Formula	Symmetry	System	Method	Remark	Result
process e⁻ + AlCl2(NH3) → AlCl2⁻ + NH3 (DEA, gas phase)	-	-	r²SCAN-D4//ωB97X-D3(BJ)	not checked against measurements	minimum energy thermochemically required for the reaction at 0 K -0.89 eV
non-crystalline Al2O3 with 7.2 surface OH groups per square nanometer	-	reaction Mo(MeCp)(CO)2(NO) → Mo(MeCp)(CO)(NO)* + CO (Mo(MeCp)(CO)2(NO) = dicarbonyl(methylcyclopentadienyl)(nitrosyl)molybdenum) at a full inhibitor layer of (dimethylamino)trimethylsilane (bound by SiMe3(NMe2) + H* → SiC3H9* + C2H7N; 2.7 per nm²), less one molecule per cell,, 1.11 nm² surface unit cell, gas-phase pressure of 10 Pa	transition-state theory on HSE06-D3(BJ)//r²SCAN+rVV10	not checked against measurements; one patch of a glass that a learned potential made; the slab has a lower form; with estimated vibrations	E_A (Arrhenius) for volatile product desorption at 250 °C 0.31 eV; log10(k_des/s⁻¹) of the gaseous product at 250 °C 10.9
nickel monosilicide	Pnma	nickel vacancy migration, diffusion of a constituent element, unit-cell axis lengths b < a < c, rich conditions set by equilibrium with the elemental solids or by vacancy formation energies falling to zero, other compounds disregarded	optB86b-vdW on r²SCAN geometries	the same calculation in r2SCAN missed its lab check; an upper bound; diffusion in real samples may be far faster	activation energy of diffusion with equilibrium vacancies, Ni-rich 4.36 eV; activation energy of diffusion with equilibrium vacancies, Si-rich 3.38 eV
zinc–zirconium neutral-atom pair in isolation	-	lowest electronic state identified	scalar-relativistic r²SCAN	-	relative energy E_rel of the second-lowest vs. the lowest electronic configuration found at 2.2 Å 0.57 eV; relative energy E_rel of the second-lowest vs. the lowest electronic configuration found at 2.4 Å 0.36 eV; relative energy E_rel of the second-lowest vs. the lowest electronic configuration found at 2.6 Å 0.23 eV
a-InGaZnO4 at a low density of 4.75 g/cm³	-	O atom (bonded to 2 In and 1 Ga; 3.19 Å from the defect) at interstitial H (charge +1; as a hydroxyl; nearest metals Ga at 2.5 Å, In at 2.8 Å, In at 2.9 Å, In at 3.0 Å and In at 3.0 Å)	DFT (r2SCAN)	not checked against measurements; a learned potential made the glass; includes a lasting rearrangement of the glass; without the cell's charged background, about 0.2 eV higher per unit of positive charge; with the core hole its sign may differ	initial-state O 1s core-level binding energy shift relative to the O average in the defect-free film -0.40 eV; change in the atom's initial-state O 1s binding energy on introducing the defect -0.05 eV
dangling bond on an As atom back-bonded to two Ga atoms close to the As-terminated GaAs(001)/Al2O3 interface	-	0.7 Å into the GaAs from interface 1, the upper As-terminated (001) face of GaAs against Al2O3, total charge +1, reaction: As-H + H on an anion → bare As + H2	r²SCAN + harmonic transition-state theory	one path at one site in one model; the bonds that change differ from those named; only H's modes are counted; no tunnelling; not checked against measurements	forward H/D kinetic isotope effect at 125 °C 3.4; forward H/D kinetic isotope effect at 400 °C 2.3; reverse H/D kinetic isotope effect at 125 °C 2.4; reverse H/D kinetic isotope effect at 400 °C 2.2
ZrI4 on hydroxylated α-cristobalite SiO2(101) with 4.9 Q3 silanols per nm²	-	non-dissociative adsorption, θ = 0.61 nm⁻²	RPBE-D3//r²SCAN+rVV10	the same calculation in r2SCAN+rVV10 missed its lab check	electronic adsorption energy ΔE_ads, exothermic negative -0.84 eV
bare C54-TiSi2(001)	-	C atom (bonded to 3 H and In, and to Ti of the surface) of intact adsorbed InMe3, coverage 0.64 per nm²	r²SCAN ΔSCF on r²SCAN+rVV10 geometries	its lab check passed, but had no case like this; the thin slab distorts; the surface is metastable, as it has a lower form; at best metastable, as a reacted form is lower	C 1s core-level binding energy relative to E_F (calibrated against one experimental peak) 283.57 eV